DFT results

PET-OMat-S+D3(BJ) (machine-learned potential) run on rhombohedral Ag1 Cl2 Li1 (R3m, rhombohedral) finished: Voigt–Reuss–Hill shear modulus = 4.13 GPa, polycrystalline Young's modulus (Hill) = 11.82 GPa, C11 = 29.84 GPa, C12 = 22.61 GPa, C13 = 26.32 GPa, C33 = 52.96 GPa